## amorphous In-Ga-Zn oxide (In:Ga:Zn = 3:1:1), O atom (bonded to 3 In and 1 Zn at 1.94 to 2.33 Å), defect-free, quenched sample 8
LAK on r2SCAN geometries results
remark: such values missed their lab check; a learned potential made the glass
C_Q(¹⁷O): 3.42 MHz

## gaseous AlI2, name: aluminium diiodide
binary-encounter-Bethe (BEB) theory on G0W0 levels//ωB97X-D3(BJ) results
remark: not checked against measurements
electron energy E_max at peak ionization cross section: 50 eV

## Ga on In's site beside a vacancy of Se in free-standing monolayer InSe
r2SCAN+rVV10 results
remark: such values missed their lab check
(+/2+) charge transition level above the VBM: -0.17 eV
(+/2+) charge transition level below the CBM: 2.24 eV
(+2/+1) transition level referenced to vacuum: -6.44 eV
(0/+) charge transition level above the VBM: 0.25 eV
(0/+) charge transition level below the CBM: 1.82 eV
(+1/0) transition level referenced to vacuum: -6.02 eV

## exchange reaction SiF3CH2CH3(g) + Zn(C2H5)2(g) → SiF2(CH2CH3)2(g) + Zn(C2H5)F(g)
transition-state theory with Eckart tunneling on PBE0-D3(BJ)//ωB97X-D3(BJ) results
remark: not checked against measurements
log10 k_HPL at 100 °C (k in cm³/molecule/s): -30.6
log10 k_HPL at 200 °C (k in cm³/molecule/s): -27.5
log10 k_HPL at 300 °C (k in cm³/molecule/s): -25.5
log10 k_HPL at 400 °C (k in cm³/molecule/s): -24.0

## TiSi2 (P6222), C40 phase, pure shear stress on the (11-21) plane in the [-12-1-3] direction
r2SCAN meta-GGA results
lowest zone-center optical phonon frequency at 24.5% shear strain (negative if imaginary): 2.65 THz

## hafnon (HfSiO4), titanium–boron defect pair (Ti_Hf–B_Si), charge -1, C2v symmetry, local vibrational mode: the 2nd highest of 4, in a phonon gap
HSE06 at r2SCAN's lattice results
remark: its lab check passed, but had no case like this
harmonic wavenumber: 833 cm⁻¹

## GaP (F-43m), P-site S at the 30° Ga-core Shockley partial, Burgers vector 1/6⟨112⟩, line along ⟨110⟩, glide plane (111), core structure: glide set, with its core atoms paired along the line, one defect per 15.4 Å of line
HSE06 on r2SCAN geometries results
remark: not checked against measurements
lowest-formation-energy charge state in the dislocation core, EF at midgap: 1 e
lowest-formation-energy charge state in the bulk crystal, EF at midgap: 1 e

## H-covered 3C-SiC(001)(2×1), reaction SiHCl(g) + H* → SiH2Cl* (insertion in a surface bond) at a surface Si atom, periodic surface cell, 1.52 nm²
transition-state theory on ωB97M-V//r2SCAN+rVV10 results
remark: not checked against measurements
log10 of the number of barrier crossings per second per free site from the gas at 1 Torr, 1100 °C: 2.6
log10 of the number of barrier crossings per second per free site from the gas at 1 Torr, 1350 °C: 2.5
log10 of the number of barrier crossings per second per free site from the gas at 1 Torr, 1600 °C: 2.5
log10(k/s⁻¹) from the adsorbed state at 1100 °C: 11.7
log10(k/s⁻¹) from the adsorbed state at 1350 °C: 11.9
log10(k/s⁻¹) from the adsorbed state at 1600 °C: 12.0

## non-crystalline In–Ga–Zn oxide with [In]:[Ga]:[Zn] = 2:1:3, Zn atom (neighbours O at 1.93, 1.93, 1.95 and 2.07 Å; nearest metal Zn at 2.71 Å; 2.78 Å from the defect) at interstitial H (charge +1; as a hydroxyl; nearest metals In at 2.7 Å, In at 2.8 Å, Zn at 2.8 Å, Zn at 2.8 Å and Ga at 3.1 Å)
r2SCAN meta-GGA results
remark: not checked against measurements; a learned potential made the glass; includes a lasting rearrangement of the glass; without the cell's charged background, about 0.2 eV higher per unit of positive charge; with the core hole its sign may differ
initial-state zinc 1s core-electron binding energy minus its mean value in the film without defects: 0.04 eV
initial-state chemical shift of the Zn 1s XPS binding energy from the same atom's defect-free value: 0.17 eV

## perovskite SrHfO3 with 1 C for Hf in 8 formula units, stress-free, space group P1, pseudocubic axes a ≤ b ≤ c, single domain at 0 K and fixed strain
r2SCAN+rVV10 with PBEsol's Born charges and ε∞ results
remark: this method missed its lab check
⟨εs⟩: 23.1
static relative permittivity along the a axis: 23.4
b-axis static dielectric constant: 21.8
static k value in the c direction: 24.2

## TiAl3 (I4/mmm), S migration by the interstitial mechanism, at the highest saddle for diffusion in three dimensions, S next to 4 Al and 1 Ti, host Al displaced off the lattice sites
r2SCAN meta-GGA results
d_min(S-Al): 2.11 Å
d_min(S-Ti): 2.39 Å
off-centre distance of sulfur from the closest ideal aluminum site (vacated): 1.13 Å
S jump distance: 1.70 Å

## monoclinic HfO2(010) between Mo(110) electrodes with 5.6 more O per nm², O atom (bonded to 1 Hf at 1.97 Å and 2 Mo at 2.03 to 2.09 Å; 3.4 Å from the defect's centre; 1.3 Å outside the electrode's outer plane) at Y on Hf's site (3.0 Å into the monoclinic HfO2(010) from the electrode's outer plane) in a stack
PBEsol ΔSCF on r2SCAN geometries results
remark: atoms' shifts narrowly missed their lab check; one small model of the interface; atoms move off their sites; the oxide's binding energies are probably too high
O 1s BE (vs. EF, calibrated to one measured line): 531.06 eV

## alpha-Al2O3 (R-3c), tantalum in an interstitial position, net magnetization 1 μB (q = 0), 2 μB (q = -1), metastable geometry for q = 0
HISS results
remark: one charge is never the lowest (negative U); the spin is unsure; such values missed their lab check
relaxation energy in charge state 0, from the equilibrium geometry of charge state -1: 2.24 eV

## the reactant complex of the gas-phase ligand exchange ReF6 + AlH3 → ReHF5 + AlH2F, doublet
ωB97X-D3(BJ) results
Al–F separation for the bond created by the reaction: 2.10 Å
Al-F MBO (bond formed on reaction): 0.22

## non-crystalline In–Ga–Zn oxide with [In]:[Ga]:[Zn] = 1:2:1, O atom (bonded to 2 Ga and 1 Zn; 3.25 Å from the defect) at an O vacancy holding one H (charge -1; as H on metal; the missing O was bonded to 1 In, 1 Ga and 1 Zn; nearest metals In at 1.6 Å, Zn at 1.9 Å, Ga at 2.1 Å, Ga at 3.1 Å and Ga at 3.3 Å)
HSE06 on r2SCAN geometries results
remark: such values missed their lab check; a learned potential made the glass; it may ionize in a larger cell; metals trap two of the electrons, and in HSE06 such forms are almost never as stable as charge +1; includes a lasting rearrangement of the glass
C_Q(¹⁷O): 5.54 MHz

## OH-terminated α-cristobalite SiO2(101) bearing 4.9 single Si–OH groups per square nanometer, N atom (in a molecule with no bond to the surface; bonded to 2 C and W; accepting an H bond from O; one of 2 alike) of intact adsorbed W(NtBu)2(NMe2)2, adsorbate coverage of 0.61 per nm²
PBEsol ΔSCF on r2SCAN+rVV10 geometries results
remark: not checked against measurements
N 1s chemical shift referenced to N bonded to 2 C and W in gaseous bis(tert-butylimido)bis(dimethylamido)tungsten: 0.55 eV

## supported Re_2 cluster on bare RuO2(110), lowest-energy configuration found, surface reaction allowed
GGA-PBEsol results
remark: it reacts with the surface, and a lower structure may well be missing; the slab's magnetism may be an artefact
shortest Re-Re bond length in the cluster: 2.61 Å
d_min to surface O: 1.69 Å
Q_Bader of the cluster: 2.76 e
net Hirshfeld spin moment of the cluster: 0.0 Bohr magnetons
binding energy of the cluster to the surface, relative to the free cluster in the same frozen geometry (positive if bound): 13.45 eV

## HBr/HfSi(210) (Si termination, lattice parameters b < c < a)
detailed balance with unit sticking on r2SCAN+rVV10//rev-vdW-DF2 results
remark: the same calculation in rev-vdW-DF2 missed its lab check on binding energies
log10 k_des(200 °C) in s⁻¹: 8.3
log10 k_des(300 °C) in s⁻¹: 9.3
log10 k_des(400 °C) in s⁻¹: 10.1

## LaF3(0001), ligand transfer F* + SiFCl3 → Cl* + SiF2Cl2, which hands Cl to a top La atom (originally bonded to 9 F), 1.33 nm^2 surface supercell
RPBE//r2SCAN+rVV10 results
remark: r2SCAN+rVV10 missed its lab check on barriers; a lower path may exist; other bonds change too
activation barrier relative to the initial state: 0.48 eV
transition-state energy relative to the separated reactants: 0.73 eV
reverse barrier from the adsorbed products: 0.78 eV

## an intermediate of the gas-phase ligand exchange WO2Cl2 + Al(N(CH3)2)3 → WO2(N(CH3)2)Cl + Al(N(CH3)2)2Cl, singlet, with both the old and the new bonds
ωB97X-D3(BJ) results
length of the W–Cl bond that is cleaved in the reaction: 2.60 Å
bond order (Mayer) of the W–Cl bond broken on going from reactants to products: 0.47
length of the Al–N bond that is cleaved in the reaction: 1.97 Å
bond order (Mayer) of the Al–N bond broken on going from reactants to products: 0.59
W–N separation for the bond created by the reaction: 2.11 Å
W-N MBO (bond formed on reaction): 0.70

## otherwise H-saturated Ge(001)(2×1), reaction SiH2CH3* + H* → SiH2* + CH4(g) (elimination from an adsorbed fragment; the group's CH3 leaves with the other site's H) at the two atoms of one dimer (Ge-SiH2CH3 and Ge-H), periodic surface cell, 2.56 nm²
rev-vdW-DF2//r2SCAN+rVV10 results
remark: not checked against measurements
activation barrier from the start of the path: 2.30 eV

## CH3OH* → CH3O* + H* on Mo(321) precovered with 1.2 C6H6/nm², cell cross-section 1.67 nm^2
rev-vdW-DF2 results
remark: not checked against measurements
ΔrE for separately adsorbed species: -1.81 eV

## SiO2/Si(001) interface with a nearby oxygen vacancy, distance to interface 2 = 3.1 Å, in a-SiO2, Si coordination number 2
HSE06 hybrid DFT results
remark: one site in one model; one charge is only metastable; its rebonding leaves an atom further out short of a bond; the defect moves or rebonds away from this site; not converged with the cell's size; this method missed its lab check
Et − Ev (+2/0), Si: -0.84 eV
Ec − E(+2/0), Si: 1.97 eV
trap energy ET − EV for the +2/0 transition, with respect to the a-SiO2 valence band: 2.96 eV
(+2/0) charge transition level below the CBM of amorphous SiO2: 4.51 eV

## TiN/o-Hf0.5Zr0.5O2/TiN stack in short circuit ((001)-oriented Pca2_1 film, Ti-terminated (111) electrodes), N = 8 cation planes, ordered alloy, strained rock-salt TiN fitted to the film, atomically sharp single-domain model, polarization referenced to cubic fluorite, Nb replacing the electrode metal in the plane touching the top interface, polarization directed toward the top interface
PBEsol with a finer k-mesh on r2SCAN+rVV10 geometries results
remark: the same calculation in HSE06 missed its lab check
Φn (P pointing away from the interface): 0.83 eV
φBn at the interface where P points from the film into the electrode: 1.60 eV
hole barrier height for polarization directed away from the interface: 3.23 eV
hole SBH at the interface on the head side of the polarization vector: 2.46 eV